an extra C atom in amorphous MoN, in one cell, at the highest saddle of the easiest endless path, with nearby atoms N 1.95, N 1.97, Mo 2.01, Mo 2.10, Mo 2.15 Å away, without zero-point energy by RPBE on rescaled r²SCAN geometries (remark: not checked against measurements; for H in metallic glasses such barriers are mostly above the measured ones; a learned potential made the glass) → activation energy of permeation (per atom, from diamond) 3.35 eV
amorphous In-Ga-Zn-O (In:Ga:Zn = 3:1:2), O atom (bonded to 4 In; 2.55 Å from the defect) at interstitial H (charge -1; as H on metal; nearest metals Zn at 1.7 Å, In at 1.9 Å, In at 2.2 Å, In at 2.8 Å and In at 3.2 Å) by HSE06 on r²SCAN geometries (remark: such values missed their lab check; a learned potential made the glass; usually not the lowest form at this charge; the sign means little, as η is near 1) → quadrupole coupling C_Q of ¹⁷O -1.28 MHz
α-cristobalite SiO2(101) with 4.9 single silanols per nm², band of the rock of CH2 bonded to two C (mixed with the rock of CH3 bonded to C; one mode per cell) at the reacting site before the step O-Ru(EtCp)* + N2H4 → O-Ru(NHNH2)* + EtCpH (earlier: Ru(EtCp)(dmpd) binds at O-H and loses dmpd as Hdmpd; dmpd = 2,4-dimethylpentadienyl), 1.6 nm² cell by PBEsol (remark: not checked against measurements; another conformer than in r2SCAN+rVV10) → infrared intensity (per cell, field normal to the surface) 2.7 km/mol
gaseous ReF2, name: rhenium difluoride by binary-encounter-Bethe (BEB) theory on G0W0 levels//ωB97X-D3(BJ) (remark: not checked against measurements) → total electron-impact ionization cross section at 70 eV 7.80 Å², total electron-impact ionization cross section at 100 eV 7.96 Å², total electron-impact ionization cross section at 200 eV 6.88 Å², total electron-impact ionization cross section at 500 eV 4.36 Å², total electron-impact ionization cross section at 1000 eV 2.73 Å²
β-silicon nitride, magnesium–aluminum defect pair (Mg(Si)–Al(Si)), charge 0, spin 1/2, about C1 symmetry, nucleus: N with 2 Si at 1.63 to 1.66 Å and 1 Mg at 1.92 Å, 3.07 Å from the atom with the most spin by HSE06 → principal ¹⁴N hyperfine value (smallest in size) 0.88 MHz, principal ¹⁴N hyperfine value (middle in size) 0.97 MHz, principal ¹⁴N hyperfine value (largest in size) 6.07 MHz, core-polarization part of the isotropic ¹⁴N hyperfine coupling -1.60 MHz
amorphous In-Ga-Zn-O (In:Ga:Zn = 1:3:2), In atom (bonded to 5 O and 1 H; to 6 O without the defect; 2.03 Å from the defect) at an O vacancy holding one H (charge +1; as H on metal; the missing O was bonded to 2 In, 1 Ga and 1 Zn; nearest metals In at 2.0 Å, Zn at 2.1 Å, In at 2.4 Å, Ga at 3.0 Å and Ga at 3.3 Å) by LAK on r²SCAN geometries (remark: such values missed their lab check, which had only other elements; a learned potential made the glass) → quadrupole coupling C_Q of ¹¹⁵In 148 MHz
hydroxylated rutile SnO2(110) with 4.7 terminal OH and 4.7 μ-OH per nm², reaction O-H* + SnEt4 → O-SnEt3* + C2H6 (first ligand exchange), 1.29 nm² supercell by rev-vdW-DF2//r²SCAN+rVV10 (remark: not checked against measurements; sensitive to the slab's thickness) → adsorption energy before reaction (negative if bound) -0.57 eV, reaction energy (from the separated reactants to the separated products, at the best site found) -1.12 eV
interstitial O near the interface of amorphous La2O3 on amorphous SiO2, 3.2 Å into the amorphous La2O3 from interface 1, bonded to 4 La + 1 O at charge +2, bonded to 4 La at charge -2 by HISS (remark: one site in one model; includes a wider rearrangement of the stack; the defect moves or rebonds away from this site; not converged with the cell's size; its depth differs with its charge; the same calculation in HSE06 missed its lab check) → transition level above valence band of amorphous La2O3 (+2/-2) 1.99 eV
MgO (space group Fm-3m), Ga on Mg's site next to Li on Mg's site, charge -1, spin 1/2, about C2v symmetry, nucleus: O with 5 Mg at 2.02 to 2.10 Å, 2.34 Å from the atom with the most spin, mean of 2 alike by HSE06 (remark: this charge is never the stable one) → net p spin on the atom (in its PAW sphere) 0.053 electrons
amorphous InGaZnO4 of low density (5.53 g/cm³), Zn atom (bonded to 5 O; to 4 O without the defect; 3.85 Å from the defect) at an O vacancy (charge +2; the missing O was bonded to 1 In, 1 Ga and 2 Zn; nearest metals Zn at 1.5 Å, Ga at 2.3 Å, In at 2.4 Å, Ga at 3.2 Å and Zn at 3.3 Å) by r2SCAN (remark: such values missed their lab check; a learned potential made the glass; the sign means little, as η is near 1) → quadrupole coupling C_Q of ⁶⁷Zn -14.0 MHz, field-gradient asymmetry η 0.94
monoclinic zirconium dioxide, osmium atom occupying a zirconium lattice site (Os(Zr)), charge -1, spin 1/2, about C1 symmetry, nucleus: Zr with 7 O at 2.06 to 2.26 Å, 3.19 Å from the atom with the most spin by DD-PBE0 on HSE06 geometries (remark: not checked against measurements) → quadrupole coupling eQVzz/h of ⁹¹Zr -20.1 MHz
SiH3Cl adsorbate on Si-terminated NiSi2(111) bearing 9.5 Cl atoms nm⁻², supercell area of 1.15 nm² by rev-vdW-DF2 (remark: the surface itself rearranges) → net Bader charge on the adsorbate 0.01 e, work function change on adsorption -0.04 eV, highest harmonic wavenumber of the adsorbate 2200 cm-1
rutile TiO2 (space group P42/mnm), Os on Ti's site, charge +1, spin 3/2, about D2h symmetry, nucleus: Ti with 6 O at 1.93 to 2.00 Å, 3.59 Å from the atom with the most spin, mean of 4 alike by HSE06 (remark: hardly checked against measurements for such a metal) → principal ⁴⁷Ti hyperfine value (smallest in size) -0.67 MHz, principal ⁴⁷Ti hyperfine value (middle in size) -0.76 MHz, principal ⁴⁷Ti hyperfine value (largest in size) -1.31 MHz, core-polarization part of the isotropic ⁴⁷Ti hyperfine coupling 0.21 MHz
gas-phase abstraction Ti(N(CH3)2)2Cl2 + OH → Ti(CH3NCH2)(N(CH3)2)Cl2 + H2O by PW6B95-D3(BJ)//ωB97X-D3(BJ) (remark: the same calculation in ωB97M-V missed its lab check on transition metals' reaction enthalpies) → reaction enthalpy at 298 K -169.7 kJ/mol
wurtzite AlN (space group P63mc), Zr on Al's site next to a vacancy of N, charge 0, spin 1, about Cs symmetry, nucleus: N with 4 Al at 1.87 to 1.91 Å, 3.56 Å from the atom with the most spin, mean of 2 alike by DD-PBE0 on HSE06 geometries (remark: the sign means little, as η is near 1) → quadrupole coupling eQVzz/h of ¹⁴N -0.15 MHz
interfacial Ru in the Cu(111)/TaN(111) coincidence cell (rocksalt TaN terminated by Ta), 1 solute per 0.72 nm², 13:9 surface unit cell match, twist angle 13.9°, TaN strain -2.3% and -2.3% by r2SCAN (remark: this method missed its lab check; an idealized interface, with no sites tried inside the TaN; the partner has distorted; the conductor would break within itself first) → Rice-Wang change in the work of separation per solute atom (negative if embrittling) (solute on the Cu fracture surface) 0.92 eV, change in the work of separation per area (solute on the Cu fracture surface) 0.20 J/m²
the aqueous cleavage of the Si-O bond of SiF-O at a corner of the cube Si8O12, whose other corners bear H (a cluster model of SiO2) by water, 3 further explicit waters, in pure water, associative path by ωB97M-V/SMD//B3LYP-D4 (remark: this method missed its lab check) → electronic energy of the first transition state relative to the separated reactants (Si-O forms) -5.0 kJ/mol, electronic energy of the intermediate relative to the separated reactants (adduct) -5.9 kJ/mol, electronic energy of the second transition state relative to the separated reactants (Si-O breaks and 2 H transfers) 31.1 kJ/mol
bare m-HfO2(-111) surface, C atom (bonded to 3 H and C) of intact adsorbed BuSH, areal coverage of 0.76 per square nanometer by r²SCAN+rVV10 → bond length C-H 1.09 Å, bond length C-C 1.52 Å, height above the adsorbate-free surface's top heavy atom 3.1 Å
amorphous In-Ga-Zn oxide (In:Ga:Zn = 2:1:3), Ga atom (bonded to 4 O; to 5 O without the defect; 2.24 Å from the defect) at an O vacancy (charge +2; the missing O was bonded to 1 Ga and 3 Zn; nearest metals Zn at 2.2 Å, Ga at 2.2 Å, Zn at 2.2 Å, Zn at 2.6 Å and Ga at 3.2 Å) by r2SCAN (remark: such values missed their lab check; a learned potential made the glass; includes a lasting rearrangement of the glass) → quadrupole coupling C_Q of ⁷¹Ga 9.1 MHz, field-gradient asymmetry η 0.69
oxygen vacancy with incorporated hydrogen near the interface between amorphous Hf0.5Zr0.5O2 and the amorphous SiO2 beneath it, d_int = 1.2 Å (in a-Hf0.5Zr0.5O2, from interface #1) by TASK (remark: one site in one model; the passivant doesn't stay bonded at the defect; includes a wider rearrangement of the stack; the same calculation in HSE06 missed its lab check) → transition level above valence band of amorphous Hf0.5Zr0.5O2 (+3/+1) 2.68 eV
tetragonal Ta4N3 (space group I4/mmm, tetragonal), V_N–F complex, most favorable of the nonequivalent N sites, F surrounded by 5 Ta and 4 N atoms by r2SCAN (remark: not checked against measurements; includes the vacancy's move to another kind of site) → binding energy of interstitial F to the vacancy (positive if they attract, without zero-point energy) 1.11 eV, binding energy of interstitial F to the vacancy (positive if they attract, with zero-point energy) 1.10 eV
the aqueous oxidation of the Ge-Si bond of GeH(OH)2-SiH3 (a cluster model of SiGe) by H2O2 with F⁻, 3 further explicit waters, etchant at 1 mol/L, its parts already together, multistep oxidation by LC-ωPBE-D3(BJ)/SMD//B3LYP-D4 (remark: this method missed its lab check; no saddle was found, so a constrained structure stands in for it) → Gibbs energy of the second transition state relative to the separated reactants (Ge-Si breaks, 25 °C) 56.4 kJ/mol, Gibbs energy of the third transition state relative to the separated reactants (Si-O forms and H transfer, 25 °C) 52.3 kJ/mol, Gibbs energy of the fourth transition state relative to the separated reactants (Si-F breaks and H transfer, 25 °C) 65.8 kJ/mol
parallel bilayer of GaSe-type GaTe in AbbA BccB stacking, atomic planes listed from the bottom, A/B/C for anions and a/b/c for cations by LDA (remark: not checked against measurements) → interlayer spacing between the facing atomic planes 3.280 Å, electrostatic potential step (vacuum above minus below) -60.6 mV, interlayer shear mode of rigid layers 14.1 cm-1, interlayer breathing mode of rigid layers 22.3 cm-1, mean electrostatic potential at the upper layer's atoms minus the lower's -63.8 mV
surface step Al(CH3)3* + CuI* → Al(CH3)3I* + Cu* on the Al/Cu-terminated (001) surface of η2-CuAl, indexed with b < c < a by RPBE//rev-vdW-DF2 (remark: this method puts whole depositions too far uphill) → reaction energy (each species adsorbed separately) 0.58 eV